{"formula": "fcc Nb", "xc": "PET-OMat-S (machine-learned potential)", "remark": "doubtful: the cell is unstable against strain in DFT", "second-order elastic constant C11 [GPa]": 3.51, "second-order elastic constant C12 [GPa]": 225.3, "second-order elastic constant C44 [GPa]": -42.38}
{"formula": "ordered Sn₀.₇₅Ge₀.₂₅O₂", "sg": "C2/m", "case": "-4.5% strain along the [100] axis, no transverse cell relaxation", "xc": "MACE-MPA-0 (machine-learned potential)", "strain-induced change in total energy [meV/atom]": 17.70, "uniaxial tensile stress (negative in compression) [GPa]": -10.93}
{"formula": "Li5AgCl6", "sg": "P-3m1", "case": "-3% uniaxial strain along [1-100]", "xc": "r²SCAN", "theoretical minimum direct energy gap [eV]": 4.108}
{"formula": "SnTiC₂", "sg": "R3̄m", "xc": "SevenNet-l3i5 (machine-learned potential)", "bulk modulus B [GPa]": 226}
{"formula": "NbAlN", "sg": "P4/nmm", "xc": "BLYP", "theoretical bandgap [eV]": 0.00}
{"formula": "Ti2IrNiSi2", "sg": "Pmn21", "case": "-1.5% biaxial strain in the (100) plane", "xc": "PBEsol", "volume [Å3/atom]": 13.4}
{"formula": "In₂Sb₂PAs₃", "sg": "Pmm2", "case": "sheared by +1.12% between the [010] and [001] axes", "xc": "PBEsol", "strain-induced change in total energy [meV/atom]": 0.099, "shear stress τ [GPa]": 0.098}
{"formula": "La₂NiZnSb₄", "sg": "P4̄m2", "case": "under an applied pressure of 8 GPa", "xc": "PBE", "volume [Å3/atom]": 23.1}